DFT results

ωB97M-V//ωB97X-D3(BJ) run on ionizing electron–Rh(CO)4 collision in the gas phase that yields the Rh(CO)3 cation, a neutral CO fragment and 2 free electrons (remark: not checked against measurements; far from the other functionals) finished: thermochemical threshold at 0 K = 8.10 eV
PBE0-D3(BJ)//ωB97X-D3(BJ) run on gas-phase dissociative ionization e⁻ + Hthd → (CH3)3CC(O)CHC(OH)C(CH2)(CH3)2 + H⁺ + 2 e⁻, parent molecule: 2,2,6,6-tetramethyl-3,5-heptanedione (enol) finished: thermochemical threshold at 0 K = 17.82 eV
PBE0-D3(BJ)//ωB97X-D3(BJ) run on the gas-phase dissociative ionization e⁻ + SbOF2 → SbF2 + O⁺ + 2 e⁻ (remark: not checked against measurements) finished: thermochemical threshold at 0 K = 16.97 eV
ωB97M-V//ωB97X-D3(BJ) run on gas-phase dissociative electron attachment e⁻ + WO2(NMe2) → WO(NMe2) + O⁻ (remark: not checked against measurements) finished: thermochemical threshold at 0 K = 5.98 eV
r²SCAN-D4//ωB97X-D3(BJ) run on gas-phase dissociative ionization e⁻ + RhMe(CO)4 → Rh(CO)4 + CH3⁺ + 2 e⁻ (remark: not checked against measurements) finished: thermochemical threshold at 0 K = 11.98 eV
ωB97M-V//ωB97X-D3(BJ) run on the gas-phase dissociative ionization e⁻ + GeCl3 → GeCl2⁺ + Cl + 2 e⁻ (remark: not checked against measurements) finished: thermochemical threshold at 0 K = 12.02 eV
ωB97M-V//ωB97X-D3(BJ) run on gas-phase ion-pair formation e⁻ + Hf(OtBu)4 → Hf(OtBu)3⁺ + OtBu⁻ + e⁻ (remark: not checked against measurements) finished: thermochemical threshold at 0 K = 9.11 eV
CCSD(T)//ωB97X-D3(BJ) run on dissociative ionization of gaseous MoF2Cl2 into MoF2Cl + Cl⁺ + 2 e⁻ by electron impact (remark: not checked against measurements) finished: thermochemical threshold at 0 K = 16.16 eV
CCSD(T)//ωB97X-D3(BJ) run on dissociative ionization of gaseous C2H3 into C2H2 + H⁺ + 2 e⁻ by electron impact, parent molecule: vinyl radical (remark: not checked against measurements) finished: thermochemical threshold at 0 K = 15.10 eV
r²SCAN-D4//ωB97X-D3(BJ) run on ZrCl2⁻ formation by electron attachment to gas-phase ZrCl2Br with loss of a neutral bromine atom (remark: not checked against measurements) finished: thermochemical threshold at 0 K = 3.32 eV
PBE0-D3(BJ)//ωB97X-D3(BJ) run on dissociative attachment process e + HNO → O⁻ + NH in the gas phase (remark: not checked against measurements) finished: thermochemical threshold at 0 K = 3.55 eV
PBE0-D3(BJ)//ωB97X-D3(BJ) run on gas-phase dissociative ionization e⁻ + Hf(NMe2)3(OiPr) → Hf(NMe2)3 + OiPr⁺ (rearranged) + 2 e⁻ (remark: not checked against measurements) finished: thermochemical threshold at 0 K = 10.82 eV
CCSD(T)//ωB97X-D3(BJ) run on the gas-phase dissociative electron attachment e⁻ + MoO2EtCl → Mo(O)EtCl⁻ (rearranged) + O (remark: not checked against measurements; some of this molecule's thresholds have a large triples correction) finished: thermochemical threshold at 0 K = 4.10 eV
ωB97M-V//ωB97X-D3(BJ) run on GeCl3⁻ + O2CH channel of dissociative attachment to GeCl3(O2CH) in the gas phase (remark: not checked against measurements) finished: thermochemical threshold at 0 K = -0.04 eV
PBE0-D3(BJ)//ωB97X-D3(BJ) run on gas-phase dissociative electron attachment e⁻ + TiF2(NMe2) → TiF2 + NMe2⁻ (remark: not checked against measurements) finished: thermochemical threshold at 0 K = 3.18 eV
ωB97M-V//ωB97X-D3(BJ) run on the gas-phase dissociative ionization e⁻ + SiMe2(NiPr2) → SiMe(NiPr2) + CH3⁺ + 2 e⁻ (remark: not checked against measurements) finished: thermochemical threshold at 0 K = 11.69 eV
PBE0-D3(BJ)//ωB97X-D3(BJ) run on gas-phase ion-pair formation e⁻ + AsPhCl2 → AsCl2⁻ + Ph⁺ + e⁻ (remark: not checked against measurements; a ground state's spin is unsure) finished: thermochemical threshold at 0 K = 9.61 eV
PBE0-D3(BJ)//ωB97X-D3(BJ) run on gas-phase dissociative ionization e⁻ + YCp → Y⁺ + Cp + 2 e⁻ (remark: not checked against measurements; a ground state's spin is unsure) finished: thermochemical threshold at 0 K = 10.22 eV
ωB97M-V//ωB97X-D3(BJ) run on gas-phase dissociative electron attachment e⁻ + AlCl(NMe2) → AlCl⁻ + NMe2 (remark: not checked against measurements) finished: thermochemical threshold at 0 K = 1.68 eV
B2GP-PLYP-D3(BJ)//ωB97X-D3(BJ) run on dissociative attachment process e + SiFCl3 → F⁻ + SiCl3 in the gas phase (remark: not checked against measurements) finished: thermochemical threshold at 0 K = 3.18 eV
CCSD(T)//ωB97X-D3(BJ) run on Te(NH2)⁻ + NH2 channel of dissociative attachment to Te(NH2)2 in the gas phase (remark: not checked against measurements) finished: thermochemical threshold at 0 K = 0.72 eV
ωB97M-V//ωB97X-D3(BJ) run on gas-phase ion-pair formation e⁻ + SiI(OMe)3 → SiI(OMe)2⁻ + OCH3⁺ (rearranged) + e⁻ (remark: not checked against measurements) finished: thermochemical threshold at 0 K = 9.79 eV
PBE0-D3(BJ)//ωB97X-D3(BJ) run on the gas-phase dissociative ionization e⁻ + Fe(CO)4(NCMe) → Fe(CO)3(NCMe)⁺ + CO + 2 e⁻, NCMe: acetonitrile (remark: not checked against measurements; the double hybrid and the other functionals disagree; a ground state's spin is unsure) finished: thermochemical threshold at 0 K = 7.40 eV
r²SCAN-D4//ωB97X-D3(BJ) run on gas-phase dissociative ionization e⁻ + AlCl(OtBu) → AlCl + OtBu⁺ (rearranged) + 2 e⁻ (remark: not checked against measurements) finished: thermochemical threshold at 0 K = 8.98 eV
CCSD(T)//ωB97X-D3(BJ) run on SnCl(OH)⁻ formation by electron attachment to gas-phase SnCl2(OH) with loss of a neutral chlorine atom (remark: not checked against measurements) finished: thermochemical threshold at 0 K = 0.65 eV
PBE0-D3(BJ)//ωB97X-D3(BJ) run on electron-induced dipolar dissociation of gaseous VO(OH) into O⁻ and V(OH)⁺ (remark: not checked against measurements) finished: thermochemical threshold at 0 K = 11.65 eV
B2GP-PLYP-D3(BJ)//ωB97X-D3(BJ) run on the gas-phase dissociative ionization e⁻ + MoCl2(OMe) → MoCl2 + OCH3⁺ (rearranged) + 2 e⁻ (remark: not checked against measurements) finished: thermochemical threshold at 0 K = 11.14 eV
ωB97M-V//ωB97X-D3(BJ) run on the gas-phase dissociative ionization e⁻ + C2HF3 → C2F3⁺ + H + 2 e⁻, parent molecule: trifluoroethylene (remark: a ground state's spin is unsure) finished: thermochemical threshold at 0 K = 14.92 eV
r²SCAN-D4//ωB97X-D3(BJ) run on gas-phase dissociative ionization e⁻ + GeH2(PMe3) → GeH(PMe3) + H⁺ + 2 e⁻ (remark: not checked against measurements) finished: thermochemical threshold at 0 K = 16.47 eV
B2GP-PLYP-D3(BJ)//ωB97X-D3(BJ) run on the gas-phase dissociative ionization e⁻ + IrHCl → IrCl⁺ + H + 2 e⁻ (remark: not checked against measurements) finished: thermochemical threshold at 0 K = 11.91 eV
r²SCAN-D4//ωB97X-D3(BJ) run on gas-phase dissociative electron attachment e⁻ + SiH2(SMe) → SiH2 + SMe⁻ (remark: not checked against measurements) finished: thermochemical threshold at 0 K = 1.31 eV
ωB97M-V//ωB97X-D3(BJ) run on IrF2⁻ + NH2 channel of dissociative attachment to IrF2(NH2) in the gas phase (remark: not checked against measurements) finished: thermochemical threshold at 0 K = -0.05 eV